Calculated properties

When zinc interstitial at the Al-core 30-degree Shockley partial in AlP (space group F4̄3m, #216) (Burgers vector 1/6⟨112⟩, line along ⟨110⟩, glide plane (111), core structure: glide set, with its core atoms paired along the line, one defect per 15.5 Å of line) is calculated with DFT (r2SCAN), the distance from Zn to its nearest atom (in the bulk, charge +2) is 2.39 Å and the Löwdin charge of Zn (in the bulk, charge +2) is 1.43 e.
We ran transition-state theory with Eckart tunneling on ωB97M-V//ωB97X-D3(BJ) on the gas-phase protolysis BCl3 + CH3CH2OH → BCl2OCH2CH3 + HCl (remark: this method missed its lab check on rates) and found that its log10 of the rate constant in cm³ molecule⁻¹ s⁻¹ (100 °C, high-pressure limit) is -16.7, its log10 of the rate constant in cm³ molecule⁻¹ s⁻¹ (200 °C, high-pressure limit) is -16.3, its log10 of the rate constant in cm³ molecule⁻¹ s⁻¹ (300 °C, high-pressure limit) is -15.9 and its log10 of the rate constant in cm³ molecule⁻¹ s⁻¹ (400 °C, high-pressure limit) is -15.6.
When Si on Hf's site next to a vacancy of O in HfZrO4 (space group Pc) (on the O site with 2 Hf + 1 Zr neighbours at a mean 2.11 Å, net spin 0 μB at charge +2 and 1 μB at charge +1) is calculated with DD-r²SCAN (remark: one charge is never the lowest (negative U); the host also self-traps holes; such values missed their lab check), the emission width at 0 K (hole capture at charge +1) is 0.51 eV.
When an Al–F defect pair (Al_Hf–F_O) in polar orthorhombic HfO₂ (space group Pca2₁, #29) (charge +1, spin 1/2, on the O site with 3 Hf at a mean 2.10 Å, about C1 symmetry, nucleus: Hf with 7 O at 2.01 to 2.30 Å, 2.3 Å from the atom with the most spin) is calculated with hybrid DFT (HSE06) (remark: a lower, rearranged state exists; the electron may be partly the host's own; the isotropic part lacks core polarization), the isotropic ¹⁷⁷Hf hyperfine coupling a is -9.11 MHz and the axial ¹⁷⁷Hf hyperfine coupling b (A∥ = a + 2b) is -0.23 MHz.
We ran HSE06 on r²SCAN+rVV10 geometries on polar orthorhombic (Pca21) HfO2 with Er on 6.25% of the cation sites and compensating vacancies on 1.56% of the O sites (clamped to the polar phase's (111) plane at +2% biaxial strain, in its own lowest orientation, one quasi-random Hf30Er2O63 cell) (remark: not checked against measurements) and found that its energy relative to the polar Pca21 film is 0.0 meV per formula unit.
When the gas-phase abstraction Sc(Me-amd)3 + H → Sc(CH3NC(CH2)NCH3)(Me-amd)2 + H2 (Me-amd: N,N'-dimethylacetamidinate) is calculated with PBE0-D3(BJ)//ωB97X-D3(BJ) (remark: the same calculation in ωB97M-V missed its lab check on transition metals' reaction enthalpies), the reaction enthalpy at 298 K is -25.9 kJ/mol.
We ran LAK with a full core hole on r²SCAN geometries on an O atom (neighbours Ga at 1.84 Å (which has 5 O), Ga at 1.89 Å (5 O), Zn at 1.94 Å (5 O)) in amorphous ternary oxide containing gallium and zinc in a mole ratio of 2 to 1 (quenched structure 5, no defects, broadening of 1 eV, energy axis shifted so the ZnO peak matches experiment) (remark: not checked against measurements; a learned potential made the glass) and found that its peak cross-section of the O K-edge absorption (1st of 3 peaks) is 1.38 Mb, its peak cross-section of the O K-edge absorption (2nd of 3 peaks) is 0.73 Mb and its peak cross-section of the O K-edge absorption (3rd of 3 peaks) is 0.48 Mb.
We ran r²SCAN+rVV10 on the band of the symmetric Si-H stretch of SiH2 bonded to two O (one mode per cell) at the reacting site after the step O-SiH3* + H2O → O-SiH2(OH)* + H2 (earlier: SiH3(NiPr2) binds at O-H and loses NiPr2 as HNiPr2) on amorphous InGaZnO4 with 6.9 OH per nm² (1.2 nm² cell) (remark: not checked against measurements; one small patch, and a learned potential made the glass; the product may have lower forms) and found that its infrared intensity (per cell, field normal to the surface) is 4.4 km/mol.
When the homogeneous gas-phase protolytic reaction between BH₂CH₃ and H₂ producing BH₃ and CH₄ is calculated with transition-state theory with Eckart tunneling on ωB97M-V//ωB97X-D3(BJ) (remark: this method missed its lab check on rates), the log10 of the rate constant in cm³ molecule⁻¹ s⁻¹ (100 °C, high-pressure limit) is -23.0, the log10 of the rate constant in cm³ molecule⁻¹ s⁻¹ (200 °C, high-pressure limit) is -20.9, the log10 of the rate constant in cm³ molecule⁻¹ s⁻¹ (300 °C, high-pressure limit) is -19.5 and the log10 of the rate constant in cm³ molecule⁻¹ s⁻¹ (400 °C, high-pressure limit) is -18.4.
We ran LAK on r²SCAN geometries on an O atom (bonded to 1 In and 2 Ga; 3.27 Å from the defect) at an O vacancy holding two H (charge 0; as two H on metals; the missing O was bonded to 3 Ga; nearest metals Ga at 1.9 Å, Ga at 2.3 Å, Ga at 2.4 Å, Ga at 2.9 Å and Ga at 3.0 Å) in amorphous ternary oxide containing indium and gallium in a mole ratio of 1 to 2 (remark: such values missed their lab check; a learned potential made the glass) and found that its quadrupole coupling C_Q of ¹⁷O is -4.80 MHz.
When Pt replacing C (Pt_C) in Ta₂C (space group P3̄m1, #164) is calculated with PBEsol on r²SCAN geometries (remark: not checked against measurements), the solution energy (against bulk Pt and diamond) is 6.37 eV.
We ran HSE06 on r²SCAN+rVV10 geometries on antipolar ZrO₂ (orthorhombic, Pbca, No. 61) with site occupancies of 6.25% V (cation) and 3.12% N (anion) (stress-free, Zr₃₀V₂O₆₂N₂ SQS supercell, one configuration) (remark: not checked against measurements) and found that its energy relative to the polar Pca21 phase is 11.0 meV per formula unit.
We ran optB86b-vdW on r²SCAN geometries on Rh migration by the vacancy mechanism in TaSi2 (space group P6222) (on Si's site, paired with a vacancy of Si) (remark: not checked against measurements) and found that its solute-vacancy binding energy (positive if they attract) is 0.23 eV.
When out-diffusion of S toward the Al-terminated γ-TiAl(110) surface (indices of the four-atom cell, 1.5 S atoms/nm², from its most stable site 2.15 to 5 Å deep to that up to 2.15 Å deep) is calculated with rev-vdW-DF2 + harmonic transition-state theory (remark: not checked against measurements; metastable, as a structure with a displaced host atom lies lower), the log10 of the rate constant in s⁻¹ (200 °C) is -5.2, the log10 of the rate constant in s⁻¹ (300 °C) is -2.0 and the log10 of the rate constant in s⁻¹ (400 °C) is 0.3.
We ran DFT (r2SCAN) on Mn_i at the 90° Shockley partial in Si (space group Fd3̄m, #227) (Burgers vector 1/6⟨112⟩, line along ⟨110⟩, glide plane (111), core structure: glide set, with the single-period reconstruction, one defect per 15.4 Å of line) (remark: not checked against measurements) and found that its transition level above the bulk valence band (+1/0, at the core) is 0.32 eV, its transition level above the bulk valence band (+2/+1, in the bulk) is 0.04 eV and its transition level above the bulk valence band (+1/0, in the bulk) is 0.47 eV.
When a Ga atom (bonded to 5 O; 3.25 Å from the defect) at interstitial H (charge -1; as a hydroxyl; nearest metals Ga at 2.2 Å, Ga at 2.3 Å, In at 2.7 Å, Ga at 3.3 Å and Ga at 3.6 Å) in amorphous ternary oxide containing indium and gallium in a mole ratio of 1 to 5 is calculated with HSE06 on r²SCAN geometries (remark: such values missed their lab check; a learned potential made the glass; the structure isn't a minimum in HSE06; it may ionize in a larger cell; metals trap two of the electrons, and in HSE06 such forms are almost never as stable as charge +1), the quadrupole coupling C_Q of ⁷¹Ga is 15.8 MHz.